Simulation summary

* amorphous-phase InGaZnO4, O atom (bonded to 2 In, 1 Ga and 1 Zn; 3.93 Å from the defect) at interstitial H (charge -1; as a hydroxyl; nearest metals Ga at 2.4 Å, Ga at 2.5 Å, Zn at 2.8 Å, Ga at 2.9 Å and Ga at 3.1 Å): HSE06 on r²SCAN geometries (remark: such values missed their lab check; a learned potential made the glass; metals trap two of the electrons, and in HSE06 such forms are almost never as stable as charge +1) quadrupole coupling C_Q of ¹⁷O -2.00 MHz